DFT results

DFT-LDA gives CuAg₅ZnO₈ [Immm, No. 71] an electronic DOS in a window of about ±0.4 eV centered on the Fermi energy of 0.479 states/eV per atom.
r2SCAN meta-GGA predicts that Mo₂Co₅Rh [Amm2, No. 38] has an electronic DOS in a window of about ±0.4 eV centered on the Fermi energy of 0.694 states/eV per atom, a spin polarization around the Fermi energy of 6.03 % and a largest atomic spin magnetic moment of 0.952 Bohr magnetons.
r2SCAN meta-GGA gives the neutral Ir vacancy in CrIrPt₂ [P4/mmm, No. 123] (32-site supercell) an electronic DOS in a window of about ±0.4 eV centered on the Fermi energy of 0.948 states/eV per atom, a spin polarization around the Fermi energy of 46.84 %, a net magnetic moment of the simulation cell (spin only) of 19.6 Bohr magnetons and a largest atomic spin magnetic moment of 2.990 Bohr magnetons.
DFT (PBEsol) predicts that a neutral Si-on-Ti antisite in HfTiMoSi₆ [P2, No. 3] (36-site supercell) has an electronic DOS in a window of about ±0.4 eV centered on the Fermi energy of 0.327 states/eV per atom.